[rev-vdW-DF2] Co2S in Cmcm: mass per unit volume = 6.035 g/cc, average nearest-neighbour interatomic distance = 2.167 Å, lattice parameter a = 3.386 Å, b lattice parameter = 13.79 Å, c lattice constant = 3.534 Å, mean S-site bond distance (CN = 4) = 2.171 Å
[HSE06] MgHg2Be2Te5 in I-4m2: mass per unit volume = 6.110 g/cc, average nearest-neighbour interatomic distance = 2.643 Å, lattice parameter a = 4.311 Å, c lattice constant = 31.64 Å, d_avg (Te site to first-shell neighbours) = 2.649 Å